Within DFT-PBEsol, the band of the symmetric Si-C stretch of CH3 bonded to Si (mixed with the symmetric Si-O stretch of O bonded to two Si; one mode per cell) at the reacting site before the step O-SiMe3* + GaMe3 → O-GaMe2* + SiMe4 (earlier: SiMe3(NMe2) binds at O-H and loses NMe2 as HNMe2) on α-cristobalite SiO2(101) with 4.9 single silanols per nm² (1.6 nm² cell) (remark: not checked against measurements; less sure, as it couples to atoms that were held) is found to have an infrared intensity (per cell, field normal to the surface) of 4.9 km/mol. Within DFT-PBEsol, the band of the rock of CH3 bonded to C (mixed with the C-C stretch of CH3 bonded to C; one mode per cell) at the reacting site after the step EtSH → SEt* + H* (EtSH dissociates at a bond to H) on adsorbate-free Co(0001) (in-plane cell area of 0.8 nm²) (remark: not checked against measurements; the product may have lower forms) is found to have an infrared intensity (per cell, field normal to the surface) of 6.1 km/mol. The band of the Ge-B stretch of BH2 bonded to two Ge (the lower in wavenumber of 2 such; one mode per cell) at the reacting site after the step BH3(g) → BH2* + H* (at the two atoms of one dimer (bare Ge and bare Ge)) on clean Si(001)-2×1 (2.4 nm² cell) was studied in rev-vdW-DF2 (remark: not checked against measurements; the product may have lower forms), where its infrared intensity (per cell, field normal to the surface) equals 0.0 km/mol. Within r²SCAN+rVV10, the band of the umbrella of CH3 bonded to C (one mode per cell) at the reacting site after the step Pt(MeCp)Me3 → Pt(MeCp)Me2* + Me* on bare Mo(110) (1.1 nm² cell) (remark: not checked against measurements; other bonds also changed, which the equation doesn't show; the product may have lower forms) is found to have an infrared intensity (per cell, field normal to the surface) of 0.4 km/mol. Within rev-vdW-DF2, the band of the O-H stretch of OH bonded to Hf (3 modes per cell) at the reacting site before the step O-H* + O-Hf(OH)3* → (O)2Hf(OH)2* + H2O (earlier: HfCl4 binds at O-H and loses Cl as HCl, then H2O replaces the grafted group's Cl with OH, releasing HCl (three times)) on hydroxylated alpha-Al₂O₃ (0001) carrying 15.3 × 10¹⁴ bridging OH/cm² (in-plane cell area of 1.4 nm²) (remark: not checked against measurements) is found to have an infrared intensity (per cell, field normal to the surface) of 52 km/mol. The band of the Ga-O stretch of OH bonded to Ga (the higher in wavenumber of 2 such; one mode per cell) at the reacting site before the step O-H* + AlMe3 → O-AlMe2* + CH4 on amorphous InGaZnO4 with 6.9 OH per nm² (1.2 nm² cell) was studied in DFT-PBEsol (remark: not checked against measurements; one small patch, and a learned potential made the glass), where its infrared intensity (per cell, field normal to the surface) equals 16 km/mol. Within DFT-PBEsol, the band of the O-H stretch of OH bonded to two Hf (the higher in wavenumber of 2 such; one mode per cell) at the reacting site after the step O-HfCl3* + H2O → O-HfCl2(OH)* + HCl (earlier: HfCl4 binds at O-H and loses Cl as HCl) on OH-terminated amorphous HfO₂ (6.7 OH nm⁻²) (in-plane cell area of 1.2 nm²) (remark: not checked against measurements; one small patch, and a learned potential made the glass; the product may have lower forms; rough, from few k-points) is found to have an infrared intensity (per cell, summed over both in-plane directions) of 120 km/mol. The band of the rock of NH2 bonded to Al (the higher in wavenumber of 2 such; one mode per cell) at the reacting site after the step N-H* + Hf(NMe2)4 → N-Hf(NMe2)3* + HNMe2 on AlN(101̄0) with 1 ML NH₂ atop surface Al and 1 ML H atop surface N (one per site) (in-plane cell area of 0.9 nm²) was studied in rev-vdW-DF2 (remark: not checked against measurements; the product may have lower forms), where its infrared intensity (per cell, field normal to the surface) equals 3.7 km/mol. The band of the O-H stretch of weakly hydrogen-bonded OH bonded to two Zr (2 modes per cell) at the reacting site after the step O-H* + HfCl4 → O-HfCl3* + HCl on hydroxylated monoclinic ZrO2(001), with 7.5 bridging OH per nm² (1.1 nm² cell) was studied in DFT-PBEsol (remark: not checked against measurements; the product may have lower forms), where its infrared intensity (per cell, field normal to the surface) equals 81 km/mol. The band of the bend of CH bonded to two C and Hf (the 4th highest in wavenumber of 5 such; 5 modes per cell) at the reacting site after the step N-H* + Hf(MeCp)2Me(OMe) → N-Hf(MeCp)2(OMe)* + CH4 on NH₂/NH-terminated β-Si₃N₄(0001) (6.0 NH₂ nm⁻², 6.0 NH nm⁻²) (in-plane cell area of 1.5 nm²) was studied in DFT-PBEsol (remark: not checked against measurements; the product may have lower forms; rough, from few k-points), where its infrared intensity (per cell, summed over both in-plane directions) equals 58 km/mol. The band of the Si-F stretch of F bonded to Si (mixed with the Si-F stretch of F bonded to Ru and Si; the lower in wavenumber of 2 such; one mode per cell) at the reacting site before the step F* + SiF3* → SiF4 (earlier: SiF4 dissociates at its bond to F) on adsorbate-free Ru(0001) (in-plane cell area of 1.0 nm²) was studied in rev-vdW-DF2 (remark: not checked against measurements), where its infrared intensity (per cell, field normal to the surface) equals 11 km/mol. Within DFT-PBEsol, the band of the rock of SH2 bonded to Zn (mixed with the wag of SH2 bonded to Zn; the lower in wavenumber of 2 such; one mode per cell) at the reacting site after the step S-H* + HfCl4 → S-HfCl3* + HCl on zinc-blende ZnS(110) with 1 ML of H₂S (one per surface Zn), one-third dissociated into SH and H (in-plane cell area of 1.2 nm²) (remark: not checked against measurements; the product may have lower forms; rough, from few k-points) is found to have an infrared intensity (per cell, summed over both in-plane directions) of 17 km/mol.